At the r2SCAN on r2SCAN+rVV10 geometries level, HfS₂ (P-3m1) with 2.08% of the Hf sites occupied by Nb (3.1×10²⁰ cm⁻³) (bulk layered crystal, periodic array of neutral dopants, at the undoped r2SCAN+rVV10 lattice, site symmetry 2/m, no spin-orbit coupling) (remark: not checked against measurements; another form is close in energy, and other methods may prefer it) shows a theoretical mean energy of the lowest majority-spin Nb d level in the gap (above the valence band edge) of 0.79 eV, a theoretical bottom of the lowest majority-spin Nb d level in the gap (above the valence band edge) of 0.69 eV, a theoretical top of the lowest majority-spin Nb d level in the gap (above the valence band edge) of 0.83 eV, a filling of the lowest majority-spin Nb d level in the gap of 100 % and a share on Nb of the lowest majority-spin Nb d level in the gap of 60 %.

At the LC-ωPBE-D3(BJ)/SMD//B3LYP-D4 level, F⁻ attack on the germanium model cluster GeH₂(GeH₃)-GeH₃ with Ge–Ge bond rupture in aqueous solution (no explicit water beyond the model, etchant concentration 1 mol·L⁻¹, direct mechanism, no adduct formed) (remark: this method missed its lab check; the change with temperature is unreliable; rough, as its top isn't a saddle; with so few waters the barrier may be far off; ωB97M-V's barriers for Ge and SiGe are far above those from measured etch rates) shows a log10 of the Eyring rate per bond in s⁻¹ (80 °C, 1 mol/L of etchant) of -0.2.

According to r2SCAN ΔSCF on r2SCAN+rVV10 geometries, a surface Al atom (bonded to 3 O, and to Cl of the adsorbate; 0.2 Å below the adsorbate-free surface's top heavy atom) beside intact adsorbed ZrCl4 on bare amorphous Al2O3 (coverage 0.90 per nm²) (remark: its lab check passed, but had no case like this; one small patch, and a learned potential made the glass; at best metastable, as a reacted form is lower) has a core-level Al 2p3/2 binding-energy shift (relative to the substrate's own line) of 0.04 eV, an initial-state part of the Al 2p3/2 shift (relative to the substrate's own line) of -0.06 eV and a final-state (screening) part of the Al 2p3/2 shift (relative to the substrate's own line) of 0.10 eV.

According to rev-vdW-DF2, the SiH₂Cl₂ adsorbate on a tetragonal WSi₂(112) slab with Si termination and a pre-existing O adlayer of 12.9 atoms nm⁻² (A = 1.24 nm²) (remark: the surface itself rearranges; may include a further rebuilding of the surface) has a longest Cl-Si bond length within the adsorbate of 2.08 Å and a Si-H bond length within the adsorbate of 1.48 Å.

According to HISS, a nearest-neighbor P_Si–Va_N pair in beta-Si₃N₄ (N site with 3 Si ligands, mean bond length 1.74 Å, net spin moment 0 μB when the charge is +2 and 1 μB when it is +1) (remark: one charge is never the lowest (negative U); such values missed their lab check) has a vertical emission energy if radiative (electron capture at charge +2) of 3.07 eV, a vertical photoionization energy (electron release from charge +1) of 6.16 eV, a vertical emission energy if radiative (hole capture at charge +1) of 0.46 eV and a vertical photoionization energy (hole release from charge +2) of 3.56 eV.

According to G0W0@ωB97X-D3(BJ)//ωB97X-D3(BJ), gaseous Sn(SH)4 (name: tetrakis(sulfanyl)tin) (remark: not checked against measurements) has a binding energy of occupied level 2 (counted from the highest, with levels of like energy grouped) of 10.4 eV, a binding energy of occupied level 3 (counted from the highest, with levels of like energy grouped) of 11.3 eV, a binding energy of occupied level 4 (counted from the highest, with levels of like energy grouped) of 11.9 eV, a binding energy of occupied level 5 (counted from the highest, with levels of like energy grouped) of 13.7 eV, a binding energy of occupied level 6 (counted from the highest, with levels of like energy grouped) of 14.0 eV and a binding energy of occupied level 7 (counted from the highest, with levels of like energy grouped) of 15.0 eV.

At the HSE06 level, a nearest-neighbor Au_Si–Sb_Si pair in Si (most stable configuration of each charge state) (remark: the spin is unsure) shows a transition level above the valence band top at a hydrostatic volume change of -1.5% (+1/0) of 0.284 eV, a transition level above the valence band top at a hydrostatic volume change of +1.5% (+1/0) of 0.298 eV, a transition level above the valence band top at -2% biaxial strain in the (001) plane in the most favourable orientation (+1/0) of 0.249 eV, a transition level above the valence band top at +2% biaxial strain in the (001) plane in the most favourable orientation (+1/0) of 0.061 eV, a transition level above the valence band top at -1% strain under uniaxial stress along [110] in the most favourable orientation (+1/0) of 0.208 eV and a transition level above the valence band top at +1% strain under uniaxial stress along [110] in the most favourable orientation (+1/0) of 0.242 eV.

According to r2SCAN+rVV10//rev-vdW-DF2, the reaction Al(CH₃)₃* + ZrI₄* → Al(CH₃)₃I* + ZrI₃* on Al-terminated D023-ZrAl₃(110) (remark: the same calculation in rev-vdW-DF2 missed its lab check; close to its periodic image, so may depend on the cell's size; the path's real top is probably higher; only an estimate, as no saddle converged) has an activation barrier from the separately adsorbed reactants of 1.86 eV.

According to r2SCAN+rVV10 on rev-vdW-DF2 geometries, an ordered monolayer of the carboxylic acid C5H10O2 (R-COOH → RCOO* + ½ H2, R = butyl) on bare Cu(110) surface (packing density 4.46 molecules/nm², 2 per supercell) (remark: not checked against measurements; a thicker slab binds a little more weakly) has a reaction energy per molecule (from the uncoated surface and the gas, negative if favourable) of -1.70 eV.

According to DD-RSH-CAM, Zr_Al in ordered AlSb₀.₅As₀.₅ (space group P4̄m2) (chemically ordered alloy) (remark: spin-orbit coupling matters here, and is left out; less sure for a partly filled d or f shell; this method missed its lab check) has a transition level above valence band (+1/0) of 0.97 eV and a transition level below conduction band (+1/0) of 0.46 eV.

At the r2SCAN level, molybdenum at the coincidence-lattice interface of iridium (111) with the titanium-terminated (111) face of TiN (solute coverage 1 atom per 1.02 nm², 16:13 coincidence cell, 13.9° rotation, TiN strained 0.8% and 0.8%) (remark: this method missed its lab check; an idealized interface, with no sites tried inside the TiN; the conductor would break within itself first) shows a Rice-Wang change in the work of separation per solute atom (negative if embrittling) (solute on the Ir fracture surface) of -0.48 eV and a change in the work of separation per area (solute on the Ir fracture surface) of -0.08 J/m².

At the r2SCAN ΔSCF on r2SCAN+rVV10 geometries level, an In atom (in CH3In; bonded to C, and to 3 Si and 3 Co of the surface) of reacted InMe3 (split into CH3In (on Co and Si), CH3 (on Co and Si) and CH3 (on Si)) on bare CoSi2(111), ending in a Si-Co-Si trilayer (coverage 0.91 per nm²) (remark: its lab check passed, but had no case like this; its calibration, in a metal, may not carry over; other products may be lower) shows a core-level In 3d5/2 binding energy (from the Fermi level, calibrated to one measured line) of 443.92 eV.

At the RPBE + transition-state theory with r2SCAN vibrations level, Al₆Re (space group Cmcm) (0.2 at% Al above stoichiometry) (remark: the same calculation in r2SCAN missed its lab check on diffusion in compounds; a lower path may exist; may not be converged with the cell's size) shows a Arrhenius activation energy at 300 °C of the net-transport (not tracer) diffusivity of Re (along a) of 4.01 eV, a log10 of the net-transport (not tracer) diffusivity of Re in cm²/s at 100 °C (along a) of -56.4, a log10 of the net-transport (not tracer) diffusivity of Re in cm²/s at 300 °C (along a) of -37.5 and a log10 of the net-transport (not tracer) diffusivity of Re in cm²/s at 400 °C (along a) of -32.3.

At the r2SCAN level, Ga_Be in alpha-BeO (in the q = -1 charge state) shows an on-site force constant of Ga (softest direction) of 12.4 eV/Å², an on-site force constant of Ga (intermediate direction) of 12.4 eV/Å² and an on-site force constant of Ga (stiffest direction) of 14.6 eV/Å².

According to HSE06, a nearest-neighbor Hf_Al–Y_Al pair in AlN (charge -1, spin 1, about Cs symmetry, nucleus: Al with 4 N at 1.80 to 1.92 Å, 3.27 Å from the atom with the most spin, mean of 2 alike) has a quadrupole coupling eQVzz/h of ²⁷Al of -5.39 MHz, a field-gradient asymmetry η of 0.84, a net spin on the atom (in its Voronoi cell) of 0.015 electrons, a net s spin on the atom (in its PAW sphere) of 0.004 electrons, a net p spin on the atom (in its PAW sphere) of 0.004 electrons and a net d spin on the atom (in its PAW sphere) of 0.002 electrons.

According to HSE06, N on O's site near the interface of amorphous HfO2 on amorphous InGaZn4O7 (2.9 Å into the amorphous InGaZn4O7 from interface 2, at a site bonded to 1 Ga + 3 Zn, Fermi level at the VBM of amorphous InGaZn4O7, against N2 molecules and O2 molecules) (remark: one site in one model; not checked against measurements) has a formation energy (charge 0) of 4.81 eV and a formation energy (charge -1) of 6.58 eV.

At the RPBE-D3(0) on r2SCAN+rVV10 geometries level, one H atom on free-standing monolayer h-BN with a six-atom hole (one ring) (remark: barely checked against measurements) shows a binding energy (at its deepest site, against the free atom, positive if bound) of 3.49 eV, an energy relative to ½ H2 (at its deepest site) of -1.21 eV and an energy relative to an adatom on the pristine sheet (at its deepest site) of -3.44 eV.

At the PBEsol level, Bi_5 cluster on uncovered β-Mo₂N(001) (lowest-energy isomer identified, without surface reaction) (remark: the same calculation in r2SCAN+rVV10 missed its lab check; a much lower form may have been missed) shows a binding energy per atom against isolated adatoms (positive if bound) of -0.37 eV, an energy to detach one atom as an isolated adatom of -0.25 eV, a binding energy per atom against free atoms (positive if bound) of 4.11 eV and an energy to split into adsorbed clusters of 3 and 2 atoms of 0.86 eV.

At the r2SCAN level, an O atom (bonded to 1 In and 2 Ga at 1.80 to 2.18 Å) (the 3rd highest in coupling of 3 such) in amorphous indium-gallium oxide (1:5 In:Ga) (defect-free quenched configuration #4) (remark: such values missed their lab check; a learned potential made the glass) shows a quadrupole coupling C_Q of ¹⁷O of 4.81 MHz and a field-gradient asymmetry η of 0.47.

At the r2SCAN on HSE06 geometries level, Ir on Ga's site in InGaZnO4 (space group P2/m) (Ga and Zn ordered in rows, charge 0, spin 1, about Cs symmetry, nucleus: O with 1 Ga at 1.86 Å, 1 Zn at 1.99 Å and 1 Ir at 2.02 Å, 2.02 Å from the atom with the most spin, mean of 2 alike) (remark: in a test radical the isotropic part was over 25% off the all-electron value) shows an isotropic ¹⁷O hyperfine coupling a of -27.7 MHz and an axial ¹⁷O hyperfine coupling b (A∥ = a + 2b) of 4.98 MHz.

According to HSE06 on r2SCAN geometries, an O atom (bonded to 2 In and 2 Ga at 1.94 to 2.29 Å) in amorphous In-Ga-Zn oxide (In:Ga:Zn = 3:2:1) (defect-free, quenched sample 7) (remark: such values missed their lab check; a learned potential made the glass) has a quadrupole coupling C_Q of ¹⁷O of -3.03 MHz.

At the TASK level, P on the Si site near the interface of Si₄O₅N₂ on Si(001) (at a depth of 1.0 Å in the Si from interface 1) (remark: one site in one model; shallow levels aren't counted) shows a stable charge with the Fermi level at the VBM of Si of 1 e and a stable charge with the Fermi level at the CBM of Si of -1 e.

At the r2SCAN with HSE06 band edges level, Cu_Nb in ferroelectric LiNbO₃ (optimal growth conditions for doping, Cu at -0.47 eV and Nb at -7.72 eV on a chemical-potential scale where the pure elements are 0) (remark: not checked against measurements) shows a formation energy with Fermi level at valence band top (charge +3) of 0.40 eV, a formation energy with Fermi level at valence band top (charge +2) of 1.53 eV, a formation energy with Fermi level at valence band top (charge +1) of 2.98 eV, a formation energy with Fermi level at valence band top (charge 0) of 4.61 eV, a formation energy with Fermi level at valence band top (charge -1) of 6.16 eV and a formation energy with Fermi level at valence band top (charge -2) of 7.68 eV.

According to r2SCAN, P on C's site next to vanadium (V, which isn't a vacancy) on Si's site in 4H-SiC (space group P63mc) (4H polytype, charge +2, on the C site with 4 Si at 1.89 Å and the Si site with 4 C at 1.88 to 1.89 Å) (remark: such values missed their lab check) has an initial-state C 1s binding-energy shift from the perfect crystal (mean over 3 atoms 2.2 Å from the defect's centre) of 1.15 eV, an initial-state Si 2p binding-energy shift from the perfect crystal (mean over 3 atoms 2.9 Å from the defect's centre) of 0.68 eV, an initial-state C 1s binding-energy shift from the perfect crystal (mean over 3 atoms 3.4 Å from the defect's centre) of 0.70 eV, an initial-state C 1s binding-energy shift from the perfect crystal (one atom 3.5 Å from the defect's centre, the lower in value of 2 sorts there) of 0.71 eV, an initial-state C 1s binding-energy shift from the perfect crystal (one atom 3.5 Å from the defect's centre, the higher in value of 2 sorts there) of 1.82 eV and an initial-state Si 2p binding-energy shift from the perfect crystal (mean over 3 atoms 3.5 Å from the defect's centre) of 1.02 eV.

At the HSE06 (relaxed in HSE06) level, an interstitial O₂ in amorphous InGaZnO_x (In:Ga:Zn = 1:4:1) (adjacent to a void, where the charge 0 state is a triplet O₂ molecule with one O bound to In (2.50 Å) and one bound to no metal) (remark: a learned potential made the glass; not checked against measurements, and a related check on crystals missed; one site in one model) shows an effective correlation energy U of 0.17 eV.

According to r2SCAN+rVV10, (0001)-oriented wurtzite Al₀.₆₇Sc₀.₃₃N between shorted (110)-oriented molybdenum electrodes (8 cation planes thick, ordered alloy with zigzag chains of the rarer cation, bcc Mo strained to fit the film, single domain, with Ga in place of all the outermost cations at its top interface, polarized away from the top interface, at the interface that the polarization points toward) (remark: not checked against measurements; an interface reacted) has a distance from the film's outermost cations to the electrode's first plane of 2.58 Å, a buckling of the electrode's first plane of 0.43 Å, a Bader charge of the nearer half of the electrode of -3.31 e/nm², a mean Bader charge of the film's outermost N of -2.23 e and a greatest height of the film's N beyond its outermost cations of -0.31 Å.

At the RPBE on r2SCAN geometries level, Ta migration by the vacancy mechanism in RuSi (space group Pm-3m) (on Si's site, paired with a vacancy of Si) (remark: not checked against measurements; may not be converged with the cell's size) shows a solute-vacancy binding energy (positive if they attract) of 0.36 eV.

According to optB86b-vdW, a bilayer of HfSSe (Se-Hf-S from the bottom) on SnS2 in AbC BcA stacking (sites lettered from the bottom, anions in capitals, strained to a common lattice) (remark: not checked against measurements) has an electrostatic potential step (vacuum above minus below) of 112.1 mV, an interlayer shear mode of rigid layers of 14.1 cm-1 and an interlayer breathing mode of rigid layers of 31.2 cm-1.

At the r2SCAN level, W-doped InGaZnO₄ (R3m, 6.25% of Zn sites, 7.7×10²⁰ cm⁻³) (crystal with Ga and Zn in separate layers, periodic array of neutral dopants, at the undoped r2SCAN lattice, a competing form, site symmetry m) (remark: not checked against measurements) shows an energy relative to the preferred form with site symmetry 3m of 0.76 eV, a mean nearest-neighbor distance of W of 1.991 Å, a shortest nearest-neighbor distance of W of 1.819 Å, a longest nearest-neighbor distance of W of 2.177 Å and a displacement of W from the lattice site of 0.22 Å.

At the harmonic transition-state theory on r2SCAN+rVV10//rev-vdW-DF2 level, the reaction Hf(NH2)Br4* → Hf(HBr)(NH)Br3* on Hf/N-terminated HfN(100) (remark: the same calculation in rev-vdW-DF2 missed its lab check on barriers) shows a log10 of the forward rate constant in s⁻¹ (200 °C) of -4.7, a log10 of the forward rate constant in s⁻¹ (300 °C) of -1.4, a log10 of the forward rate constant in s⁻¹ (400 °C) of 1.0 and a log10 of the backward rate constant in s⁻¹ (300 °C) of 12.4.

At the ωB97M(2) with measured sublimation enthalpies level, the reaction WOF₄(g) + 2 Al(CH₃)₃(g) → W(s) + 2 Al(CH₃)F₂(g) + CO(g) + 3 CH₄(g) (remark: the same calculation in ωB97M-V missed its lab check) shows a reaction enthalpy at 298 K of -3.81 eV.

According to optB88-vdW//rev-vdW-DF2, the reaction ScBr3* + SiH3* → ScBr2* + SiH3Br* on Sc/Si-terminated ScSi(010) (axes c < a < b) (remark: the same calculation in rev-vdW-DF2 missed its lab check; no saddle, and the path may rise further) has an energy of the proposed path's top above the separately adsorbed reactants of 2.04 eV.